Simulation summary

According to hybrid DFT (HSE06), tetragonal Ba2Si2Te in I-42d, tetragonal has a calculated band-gap energy of 1.6 eV.